Calculated properties

Ag7Pt3 (#12), ε_biax = -0.75% in the (001) plane by GGA-PBEsol → volume 16 Å³ per atom
Sr2Zn3Ga4Sn (P-4m2) by PET-MAD-S 1.6 (machine-learned potential) → energy of formation -0.4 eV per atom